DFT results

isolated neutral Fe–Br diatomic system, pair energy minus the sum of the isolated-atom energies, lowest state found by scalar-relativistic ωB97M-V (remark: not checked against measurements) → V(r = 0.6 Å) 827.9 eV, V(r = 0.7 Å) 487.1 eV, V(r = 0.8 Å) 291.2 eV, V(r = 0.9 Å) 175.2 eV, V(r = 1 Å) 107.3 eV, V(r = 1.1 Å) 67.32 eV
OH-terminated amorphous HfO₂ (6.7 OH nm⁻²), reaction C6H15OSi* + H* → C6H16OSi at a full inhibitor layer of butyl(dimethylamino)dimethylsilane (bound by SiMe2(nBu)(NMe2) + H* → SiC6H15* + C2H7N; 2.5 per nm²), cell footprint 1.19 nm² by HSE06-D3(BJ)//r2SCAN+rVV10 (remark: r2SCAN+rVV10 missed its lab check on layers' densities and losses; one patch of a glass that a learned potential made; other bonds change too) → reaction energy with products at infinite separation 1.87 eV, energy of desorption of the volatile product 1.58 eV
one K interstitial in carbon-doped oxide (SiCOH) with one in four bridges being CH₂, EF = Eg/2 above the VBM by r2SCAN+rVV10 on r2SCAN geometries (remark: not checked against measurements; the glass is a bond-switching model) → charge state with the lowest formation energy 1 e
Zr₂Sb (I4/mmm, no. 139), r2SCAN-relaxed structure by HSE06 + Boltzmann transport with a constant mean free path (remark: the same calculation in r2SCAN missed its lab check; so anisotropic that a polycrystal's value can lie far from the mean) → apparent carrier conc. n_Hall at 295 K (from magnitude of avg. RH) 1.74 ×10²² cm⁻³, Hall mobility μH at 295 K per nanometer of mean free path 2.01 cm² V⁻¹ s⁻¹
hydroxylated monoclinic ZrO₂(1̄11) (bridging OH density 4.5 nm⁻²), band of the O-H stretch of OH bonded to two Zr (one mode per cell) at the reacting site before the step O-H* + SiMe3(NMe2) → O-SiMe3* + HNMe2, cell covering 1.3 square nanometres by r2SCAN+rVV10 (remark: not checked against measurements) → IR intensity per cell with the field normal to the surface 9.3 km/mol
the gas-phase reaction ReBr5 → ReBr4 + Br by CCSD(T)//PBE0-D3(BJ) (remark: a ground state's spin is unsure) → bond dissociation enthalpy (BDE) at 298 K 195.3 kJ/mol
IGZO (P2/m, no. 10), H in an interstitial position neighboring In-site W, ordered cation arrangement, at the In site with 6 O nearest neighbours, mean distance 2.19 Å, net magnetization 1 μB in charge state +3 and 2 μB in charge state +2 by HSE06 (remark: the pair isn't bound at some charges; such barriers missed their lab check, and real ones can be far lower) → classical thermal barrier for hole capture from the 1D configuration-coordinate model, starting charge state +2 0.68 eV
bare Si(001)-(2×1) surface, biaxial strain −3.0%, reaction AsH3(g) → AsH2* + H* (dissociative adsorption) at the two atoms of one dimer (bare Si and bare Si), cell cross-section 2.22 nm² parallel to the surface by transition-state theory on RPBE//r2SCAN+rVV10 (remark: r2SCAN+rVV10 missed its lab check on barriers) → log10[k(800 °C)/s⁻¹], starting from the adsorbed state 10.3
Y/Ta co-substituted Pca2₁ Hf₀.₅Zr₀.₅O₂ (Y on 12.5% of cation sites, Ta on 12.5% of cation sites), zero external stress, one Hf₁₂Zr₁₂Y₄Ta₄O₆₄ SQS supercell, one domain, index 1 for the long axis and 3 for the polar axis, pointing along P relative to fluorite by HSE06 (remark: not checked against measurements) → piezoelectric coefficient d33 -2.0 pm/V, piezoelectric coefficient d31 -6.7 pm/V, piezoelectric coefficient d32 -1.8 pm/V, piezoelectric coefficient d15 -5.0 pm/V, piezoelectric coefficient d24 6.8 pm/V, effective d33,f of a film clamped by its substrate, along c -4.09 pm/V
the reaction Al(N(CH3)2)3Br* → Al(N(CH3)2)2Br* + N(CH3)2* on Al-terminated Al3Ti(110) by harmonic transition-state theory on r2SCAN+rVV10//rev-vdW-DF2 (remark: the same calculation in rev-vdW-DF2 missed its lab check on barriers) → log10 k_fwd (s⁻¹) at 200 °C 8.5, log10 k_fwd (s⁻¹) at 300 °C 9.3, log10 k_fwd (s⁻¹) at 400 °C 9.9, log10 of the backward rate constant in site⁻¹ s⁻¹ at 300 °C and unit coverages -0.7
O-atom loss on electron ionization of gaseous Hf(O)H (products: HfH⁺ + O + 2 e⁻) by ωB97M-V//ωB97X-D3(BJ) (remark: not checked against measurements; spin-contaminated) → thermodynamic energy threshold E_thr at 0 K 14.38 eV
Hf(NEtMe)4 adsorbed on dried amorphous SiO2, with strained, exposed Si and 1.4 free OH per nm², molecular adsorption, coverage 0.69 nm⁻² by rev-vdW-DF2//r2SCAN+rVV10 (remark: the same calculation in r2SCAN+rVV10 missed its lab check; one small patch, and a learned potential made the glass; the surface is metastable, as it has a lower form; at best metastable, as a reacted form is lower in r2SCAN+rVV10) → electronic adsorption energy ΔE_ads, exothermic negative -1.63 eV
clean bixbyite In₂O₃(111), reaction In* + Al(CH3)3(g) → [1 Al in In's place]* + In(CH3)3(g) at a top In atom (originally bonded to 5 O), simulation cell with a 1.78 nm² cross-section parallel to the surface by ωB97M-V//r2SCAN+rVV10 (remark: not checked against measurements) → reaction energy of the conversion -1.61 eV
bulk solid CdF₂ (Fm-3m), etch reaction CdF2(s) + 2 CH4(g) → Cd(CH3)2(g) + 2 HF(g) by HSE06-D3(BJ)//r2SCAN+rVV10 (remark: only r2SCAN+rVV10 has a lab check's verdict) → overall ΔE per removed atom 4.19 eV
tungsten (Im3̄m, no. 229), freestanding 0.48-nm-thick (100)-oriented thin film, 3 ML thick by RPBE on rescaled r2SCAN geometries (remark: functionals differ widely on its moments) → maximum atomic magnetic moment 0.60 μ_B, minimum local magnetic moment (negative if antiparallel to the largest) -0.08 μ_B, signed sum of atomic magnetic moments in the 3-atom cell 1.12 μ_B
gas-phase protolysis Ni(acac)2 + N2H4 → Ni(NH2NH)(acac) + Hacac, Hacac: acetylacetone (enol), acac: acetylacetonate by ωB97M-V//ωB97X-D3(BJ) (ωB97X-V for some structures) (remark: this method missed its lab check on activation energies; a ground state's spin is unsure; spin-contaminated) → H(TS) − ΣH(isolated starting reactants) at 298 K for step 2 of 2 on the singlet path 50.6 kJ/mol